Simulation summary

Task: estimate the r²SCAN + SOC result for trigonal Be2 Ca1 P2 (P-3m1) (remark: The undoped crystal's own electrons and holes change the coefficient by 10 μV/K or more up to 10¹⁸ per cm³ at 900 K, and the second set's often at heavier doping and lower temperature too. Those values hang on the gap, and on giving electrons and holes the same relaxation time. r2SCAN usually makes a gap too narrow. HSE06 gives these bands a gap of 1.36 eV).
Answer: undoped conductivity over relaxation time (600 K) 0.00089 ×10¹⁸ per Ω m s and undoped conductivity over relaxation time (900 K) 0.039 ×10¹⁸ per Ω m s

Q: What does r²SCAN+U give for monoclinic Co3 Cu1 O16 P4 (Pm) (at 600 K)?
A: The cubic forces at classical thermal displacements percent of harmonic is 20, the four phonon percent of heat carrying phonons scattering is 25 and the tunnelling percent of conductivity is 32.

Q: What does r²SCAN+rVV10 give for triclinic As2 Ba1 F12 (P1) (remark: without LO-TO splitting)?
A: The highest zone-center phonon is 778 cm⁻¹.

Q: What does HSE06 + SOC give for holes in monoclinic Bi1 S3 Sc1 (P21/m)?
A: The Seebeck coefficient at 600 K (doping 1e+18 per cm³) is 592 μV/K, the Seebeck coefficient at 600 K (doping 1e+19 per cm³) is 394 μV/K, the Seebeck coefficient at 600 K (doping 1e+20 per cm³) is 201 μV/K and the Seebeck coefficient at 600 K (doping 1e+21 per cm³) is 43 μV/K.

Q: What does r2SCAN give for tetragonal Be2 P4 Si1 Sn1 (I-4)?
A: The highest phonon frequency is 614 cm-1, the highest longitudinal phonon frequency at gamma is 614 cm-1, the mean phonon frequency is 340 cm-1, the Debye temperature of the mean phonon frequency is 653 K, the widest phonon gap is 49 cm-1 and the zero point energy is 63.3 meV/atom.

Q: What does PBEsol give for MgCrPd6 (P4/mmm)?
A: The phonon-limited resistivity at 300 K is 27.0 μΩ cm.

Task: estimate the r2SCAN result for orthorhombic Pb3 Sn1 Te4 (Pmn21).
Answer: refractive indices for light polarised (along a) 3.093, refractive indices for light polarised (along b) 3.617 and refractive indices for light polarised (along c) 4.555

Task: estimate the r2SCAN result for monoclinic Ba2 N2 O11 Ti6 (Cm).
Answer: largest longitudinal e 0.74 C/m², largest longitudinal d 3.1 pC/N, largest shear d 7.2 pC/N, size of hydrostatic d 3.2 pC/N, largest longitudinal g 9.9 mV m/N and largest thickness coupling k2 0.4 %